Q: What does DFT-r2SCAN give for an O atom (bonded to 2 In and 1 Ga; to 2 In, 1 Ga and 1 Zn without the defect; 2.57 Å from the defect) at an O vacancy (charge 0; the missing O was bonded to 2 In, 1 Ga and 1 Zn; nearest metals Ga at 1.6 Å, Zn at 1.7 Å, In at 2.5 Å, In at 3.2 Å and Ga at 3.8 Å) in low-density a-InGaZnO4 (ρ = 5.24 g/cm³) (remark: not checked against measurements; a learned potential made the glass; with the core hole its sign may differ)?
A: The O 1s binding energy shift without final-state effects, relative to the O average in the defect-free film is 0.29 eV and the O 1s binding energy shift without final-state effects, relative to the same atom in the absence of the defect is 0.03 eV.